Computed values

When a surface Si atom (bonded to 3 N, and to C of the adsorbate; 0.2 Å below the adsorbate-free surface's top heavy atom) beside reacted HfCp(NMe2)3 (split into C11H22HfN3 (on N and Si) and H (on N)) on bare (0001) face of beta-Si3N4 (coverage 0.67 per nm²) is calculated with r²SCAN+rVV10 (remark: the surface is metastable, as it has a lower form; other products may be lower), the smallest bond length d(Si–N) is 1.64 angstrom, the largest bond length d(Si–N) is 1.83 angstrom and the surface–adsorbate Si–C bond length is 1.88 angstrom.